First-principles data

[hybrid DFT (HSE06)] α-quartz GeO2 (P3121), S on O's site, net spin 0 μB at charge +2 and 1 μB at charge +1, in a metastable form at charge +1 (remark: it has rearranged away from the named sites; the same atoms are lower as another defect; such values missed their lab check): reorganization energy in charge state +2, from the optimized geometry of charge state +1 = 1.68 eV, Huang–Rhys factor S for relaxation in charge state +2 from the geometry of charge state +1 = 87, effective phonon energy ħΩ in charge state +2, along the +2/+1 configuration coordinate = 17 meV, reorganization energy in charge state +1, from the optimized geometry of charge state +2 = 1.62 eV, Huang–Rhys factor S for relaxation in charge state +1 from the geometry of charge state +2 = 97, effective phonon energy ħΩ in charge state +1, along the +2/+1 configuration coordinate = 14 meV
[hybrid DFT (HSE06)] GaAs, complex of an oxygen substitutional on arsenic and an arsenic vacancy, net magnetization 1 μB (q = -1), 0 μB (q = -2), metastable geometry for q = -1 (remark: one charge is never the lowest (negative U); the same atoms are lower as another defect; such values missed their lab check): reorganization energy in charge state -1, from the optimized geometry of charge state -2 = 0.35 eV, reorganization energy in charge state -2, from the optimized geometry of charge state -1 = 0.54 eV
[hybrid DFT (HSE06)] ferroelectric orthorhombic HfO2, nitrogen substitutional on oxygen, O site, CN = 3 (Hf), d_avg = 2.10 Å, M = 1 μB (q = +4), 0 μB (q = +3) (remark: it has rearranged away from the named sites; one charge is never the lowest (negative U); such values missed their lab check): reorganization energy in charge state +4, from the optimized geometry of charge state +3 = 1.34 eV, Huang–Rhys factor S for relaxation in charge state +4 from the geometry of charge state +3 = 35, effective phonon energy ħΩ in charge state +4, along the +4/+3 configuration coordinate = 34 meV, reorganization energy in charge state +3, from the optimized geometry of charge state +4 = 1.42 eV, Huang–Rhys factor S for relaxation in charge state +3 from the geometry of charge state +4 = 38, effective phonon energy ħΩ in charge state +3, along the +4/+3 configuration coordinate = 33 meV
[hybrid DFT (HSE06)] diamond (C), complex of a substitutional sulfur dopant and a hydrogen interstitial, μ_tot(q = 0) = 1 μB, μ_tot(q = -1) = 0 μB (remark: such values missed their lab check): reorganization energy in charge state 0, from the optimized geometry of charge state -1 = 0.30 eV, Huang–Rhys factor S for relaxation in charge state 0 from the geometry of charge state -1 = 4.8, effective phonon energy ħΩ in charge state 0, along the 0/-1 configuration coordinate = 63 meV, reorganization energy in charge state -1, from the optimized geometry of charge state 0 = 0.22 eV, Huang–Rhys factor S for relaxation in charge state -1 from the geometry of charge state 0 = 3.7, effective phonon energy ħΩ in charge state -1, along the 0/-1 configuration coordinate = 60 meV
[DFT (r2SCAN)] theta-Al2O3 (C2/m), interstitial H, net spin 0 μB at charge +1 and 1 μB at charge 0 (remark: one charge is never the lowest (negative U); from an extrapolated curve; such values missed their lab check): reorganization energy in charge state 0, from the optimized geometry of charge state +1 = 2.84 eV, Huang–Rhys factor S for relaxation in charge state 0 from the geometry of charge state +1 = 37
[DD-r2SCAN] rutile (TiO2), ruthenium substitutional on titanium, μ_tot(q = +2) = 2 μB, μ_tot(q = +1) = 3 μB (remark: depends on the cell's size; from an extrapolated curve; such values missed their lab check): reorganization energy in charge state +2, from the optimized geometry of charge state +1 = 0.69 eV, Huang–Rhys factor S for relaxation in charge state +2 from the geometry of charge state +1 = 19
[DD-RSH-CAM] zincblende Ge0.5Si0.5, iridium substitutional on germanium (remark: not converged with the cell's size; unreliable, as a larger cell changes the relaxation energy greatly): lattice relaxation energy for hole capture by the -1 charge state = 0.29 eV
[HISS] InGaZnO4 (P2/m, monoclinic), complex of a zinc-on-gallium antisite defect and a gallium vacancy, ordered cation arrangement, net magnetization 2 μB (q = 0), 1 μB (q = -1) (remark: such values missed their lab check): reorganization energy in charge state 0, from the optimized geometry of charge state -1 = 1.74 eV, reorganization energy in charge state -1, from the optimized geometry of charge state 0 = 1.90 eV
[DFT (r2SCAN)] monoclinic Ga2O3, complex of a carbon substitutional on oxygen and an oxygen vacancy, first O site 3-coordinate by Ga, mean 1.91 Å, second O site 4-coordinate by Ga, mean 2.01 Å, spin-only moments 0 μB (charge 0) and 1 μB (charge -1) (remark: one charge is never the lowest (negative U); such values missed their lab check): reorganization energy in charge state 0, from the optimized geometry of charge state -1 = 1.53 eV
[hybrid DFT (HSE06)] GaN, complex of a lithium substitutional on gallium and an oxygen substitutional on nitrogen, μ_tot(q = +1) = 2 μB, μ_tot(q = 0) = 1 μB (remark: from an extrapolated curve; such values missed their lab check): reorganization energy in charge state +1, from the optimized geometry of charge state 0 = 0.57 eV, Huang–Rhys factor S for relaxation in charge state +1 from the geometry of charge state 0 = 14
[DFT (r2SCAN)] zinc-blende InP (F-43m), Ni on In's site, net spin 3 μB at charge 0 and 2 μB at charge -1 (remark: such values missed their lab check): reorganization energy in charge state 0, from the optimized geometry of charge state -1 = 0.13 eV, Huang–Rhys factor S for relaxation in charge state 0 from the geometry of charge state -1 = 8.4, effective phonon energy ħΩ in charge state 0, along the 0/-1 configuration coordinate = 14 meV, reorganization energy in charge state -1, from the optimized geometry of charge state 0 = 0.14 eV, Huang–Rhys factor S for relaxation in charge state -1 from the geometry of charge state 0 = 8.5, effective phonon energy ħΩ in charge state -1, along the 0/-1 configuration coordinate = 14 meV
[HISS] Si, complex of a substitutional carbon dopant and a cobalt interstitial, μ_tot(q = +1) = 2 μB, μ_tot(q = 0) = 1 μB (remark: the pair isn't bound at some charges; such values missed their lab check): reorganization energy in charge state +1, from the optimized geometry of charge state 0 = 0.35 eV, Huang–Rhys factor S for relaxation in charge state +1 from the geometry of charge state 0 = 15, effective phonon energy ħΩ in charge state +1, along the +1/0 configuration coordinate = 23 meV, reorganization energy in charge state 0, from the optimized geometry of charge state +1 = 0.39 eV, Huang–Rhys factor S for relaxation in charge state 0 from the geometry of charge state +1 = 15, effective phonon energy ħΩ in charge state 0, along the +1/0 configuration coordinate = 26 meV